Calculations on oxygen vacancy in amorphous In–Ga–Zn–O (In:Ga:Zn = 5:1:3) with DD-PBE0 (remark: a learned potential made the glass; not checked against measurements; in r2SCAN it would probably ionise first at most sites; a larger cell would probably lower r2SCAN's barrier at most sites) yield a σ(E$_m$,min) over sites, single vacancy hop, q = 0 of 0.46 eV. Calculations on O_i defect in amorphous In-Ga-Zn oxide, cation ratio In:Ga:Zn = 1:3:6 with HISS (remark: a learned potential made the glass; not checked against measurements; it may sooner change its charge at some sites; a lower hop is often missed) yield a standard deviation over sites of the lowest single-hop barrier (charge -2, the spare oxide ion moves on) of 0.40 eV. With DD-PBE0, we obtain for vacant O site in amorphous In–Si oxide (In:Si = 5:1) (remark: a learned potential made the glass; not checked against measurements; in r2SCAN it would probably ionise first at most sites; a larger cell would probably lower r2SCAN's barrier at most sites) a σ(E$_m$,min) over sites, single vacancy hop, q = 0 of 0.60 eV. With DFT (r2SCAN), we obtain for interstitial Cl in amorphous Ga-Zn-O with an Ga/Zn atomic ratio of 1/1 (remark: a learned potential made the glass; not checked against measurements; a lower hop is often missed; one hop doesn't show how mobile it is) a σ(E$_m$,min) over sites, Cl single hop, q = -1 of 0.65 eV. With DFT (r2SCAN), we obtain for F on O's site in amorphous In-Ga oxide (In:Ga = 1:2) (remark: a learned potential made the glass; not checked against measurements; a lower hop is often missed; one hop doesn't show how mobile it is; the sites that gave a value needn't be typical) a σ(E$_m$,min) over sites, F single hop, q = +1 of 0.71 eV. Calculations on H_i defect in amorphous In-Ga-Zn oxide, cation ratio In:Ga:Zn = 2:3:1 with hybrid DFT (HSE06) (remark: a learned potential made the glass; not checked against measurements; in r2SCAN it would probably ionise first at some sites) yield a site-to-site standard deviation of the lowest H hopping barrier, metal-to-metal hops, q = -1 of 0.31 eV. With HISS, we obtain for fluorine interstitial in a-In$_2$O$_3$ (remark: a learned potential made the glass; not checked against measurements; a lower hop is often missed; one hop doesn't show how mobile it is) a σ(E$_m$,min) over sites, F single hop, q = -1 of 0.40 eV. Calculations on Cl_i defect in amorphous In-Ga-Zn oxide, cation ratio In:Ga:Zn = 1:4:1 with hybrid DFT (HSE06) (remark: a learned potential made the glass; not checked against measurements; a lower hop is often missed; one hop doesn't show how mobile it is) yield a σ(E$_m$,min) over sites, Cl single hop, q = -1 of 0.59 eV. Calculations on interstitial H in amorphous In-Nb-O with an In/Nb atomic ratio of 5/1 with HISS (remark: a learned potential made the glass; not checked against measurements; only 4 of 12 sites gave a value; in r2SCAN it would probably ionise first at some sites) yield a σ of the lowest single-hop energy barrier over sites, metal-bound H → hydroxyl, charge -1 of 0.27 eV. With hybrid DFT (HSE06), we obtain for F occupying the oxygen site in amorphous 3:1:1 In-Ga-Zn oxide (remark: a learned potential made the glass; not checked against measurements; a lower hop is often missed; one hop doesn't show how mobile it is) a σ(E$_m$,min) over sites, F single hop, q = +1 of 0.70 eV. Calculations on amorphous indium gallium oxide (3:1 In:Ga) with one O replaced by Cl with DFT (r2SCAN) (remark: a learned potential made the glass; not checked against measurements; a lower hop is often missed; one hop doesn't show how mobile it is) yield a σ(E$_m$,min) over sites, Cl single hop, q = +1 of 0.51 eV. With DFT (r2SCAN), we obtain for interstitial Cl in amorphous In-Zn-O with an In/Zn atomic ratio of 1/1 (remark: a learned potential made the glass; not checked against measurements; a lower hop is often missed; one hop doesn't show how mobile it is) a σ(E$_m$,min) over sites, Cl single hop, q = -1 of 0.65 eV. With HISS, we obtain for interstitial H in amorphous In-Si-O with an In/Si atomic ratio of 14/1 (remark: a learned potential made the glass; not checked against measurements) a standard deviation among sites of the lowest single-hop oxygen-to-oxygen proton hopping barrier, charge state +1 of 0.16 eV. Calculations on interstitial O in amorphous In-Ga-Zn oxide (In:Ga:Zn = 2:1:1) with DD-PBE0 (remark: a learned potential made the glass; not checked against measurements; it may sooner change its charge at most sites; a lower hop is often missed) yield a standard deviation over sites of the lowest single-hop barrier (charge -2, the spare oxide ion moves on) of 0.30 eV and a standard deviation over sites of the lowest single-hop barrier (charge 0, the O-O bond passes to another pair of O) of 0.25 eV. Calculations on H_i defect in amorphous In-Ga-Sn oxide, cation ratio In:Ga:Sn = 4:1:1 with DFT (r2SCAN) (remark: a learned potential made the glass; not checked against measurements) yield a standard deviation among sites of the lowest single-hop oxygen-to-oxygen proton hopping barrier, charge state +1 of 0.33 eV. With DD-PBE0, we obtain for vacant O site in amorphous In–W oxide (In:W = 5:1) (remark: a learned potential made the glass; not checked against measurements) a σ(E$_m$,min) over sites, single vacancy hop, q = +2 of 0.40 eV. With HSE06 (relaxed in HSE06), we obtain for substitutional hydrogen on an oxygen site (H_O) in amorphous SnO$_2$ (remark: a learned potential made the glass; not checked against measurements; in r2SCAN it would probably ionise first at some sites) a σ of the lowest single-hop energy barrier over sites, metal-bound H → hydroxyl, charge +1 of 0.49 eV and a site-to-site standard deviation of the lowest H hopping barrier, metal-to-metal hops, q = +1 of 0.80 eV. With HSE06 (relaxed in HSE06), we obtain for an O vacancy holding one H in amorphous Ga-Sn oxide (Ga:Sn = 1:1) (remark: a learned potential made the glass; not checked against measurements) a σ of the lowest single-hop energy barrier over sites, metal-bound H → hydroxyl, charge +1 of 0.21 eV. With hybrid DFT (HSE06), we obtain for H_i defect in amorphous In-Ga-Sn oxide, cation ratio In:Ga:Sn = 1:1:1 (remark: a learned potential made the glass; not checked against measurements; in r2SCAN it would probably ionise first at some sites) a site-to-site standard deviation of the lowest H hopping barrier, metal-to-metal hops, q = -1 of 0.26 eV. With HISS, we obtain for an O vacancy filled by one H in amorphous In-Ga-Mg oxide, In:Ga:Mg atomic ratio 1:1:1 (remark: a learned potential made the glass; not checked against measurements) a σ of the lowest single-hop energy barrier over sites, metal-bound H → hydroxyl, charge +1 of 0.36 eV and a site-to-site standard deviation of the lowest H hopping barrier, metal-to-metal hops, q = +1 of 0.69 eV.